First-principles data

r²SCAN+rVV10 predicts that HgGaCl4 (P-1) has a band centre from the valence band top (filled shells, Cl 3p) of -2.00 eV.